compound  space group  theory  result
Sr2NiSn6  Amm2  r2SCAN  avg. Bader vol. (Sr) 20.2 Å3; avg. Bader vol. (Ni) 17.8 Å3; avg. Bader vol. (Sn) 32.4 Å3
CsAm2Cl8  C2/m  r²SCAN+rVV10  avg. Bader vol. (Cs) 34.2 Å3; avg. Bader vol. (Am) 18.3 Å3; avg. Bader vol. (Cl) 27.6 Å3